DFT results

TiTaN2 (I41/amd), H migration by the interstitial mechanism, at the highest saddle for diffusion within the (001) plane, H next to 1 N
functional: DFT (r2SCAN)
remark: the real crystal is probably full of vacancies, unlike this ideal one
ħω of H (softer of two modes perpendicular to the path, fixed host): 161 meV
vibrational quantum of H for the higher of two modes orthogonal to the reaction coordinate (rigid host): 177 meV